Within PBEsol, the (0001) surface of Ta2W (P-3m1) (8.5 Å film) is found to have a density of states within about 0.2 eV of the Fermi level of 0.968 states/eV per atom.